Computed values

compound	symmetry	case	method	result
orthorhombic Zn₄Ca₂Sr	Immm, No. 71	(107) surface	r2SCAN	workfunction 2.92 eV
tetragonal Zn₄CdSe₄S	I-4, No. 82	temperature: 300	r2SCAN	r2SCAN Boltzmann-transport lattice thermal conductivity κl along the best-conducting direction at room temperature 7.75 W/(m·K); κL (avg., isotopically pure, 300 K, r2SCAN-BTE) 7.84 W/(m·K); relative weight of four-phonon processes in the scattering of heat-conducting phonons at room temperature (r2SCAN Boltzmann transport) 12.1 %; phonon MFP at 50% of cumulative κL at room temperature from the Boltzmann transport equation with r2SCAN 204.4 nm; κ_lat along the a axis at room temperature from the phonon Boltzmann equation in r2SCAN 7.75 W/(m·K); BTE-calculated b-direction phonon thermal conductivity κph at room temperature in r2SCAN 7.75 W/(m·K)
tetragonal Fe₈Mn	I4/mmm, No. 139	(001) surface	r2SCAN	workfunction 3.79 eV
orthorhombic Bi₂Pu	Cmcm, No. 63	(010) surface	r2SCAN+rVV10	surface energy per unit area 0.84 J/m²
orthorhombic TiZrC	Imma, No. 74	wavelength: 633, thickness: 10	PBEsol	CIELAB b* 9; chroma C* 11; solar absorptivity of a planar surface 47 %; visible light transmittance of a film 10 nm thick 39 %; spectral bandwidth of optical hyperbolicity 0.00 eV; ΔR between polarizations at 633 nm 6 points
STAS (TaAl₃Sr₃Si₂O₁₄)	-	(10-10) surface	r2SCAN	surface energy per unit area 1.10 J/m²
monoclinic Ga₃ZnMg₃	C2/m, No. 12	-	PBEsol	G-modulus 20 GPa; E 54 GPa
orthorhombic InZnAsTe	I2₁2₁2₁, No. 24	-	HSE06	computed Eg (direct) 1.10 eV; computed band gap with SOC 0.89 eV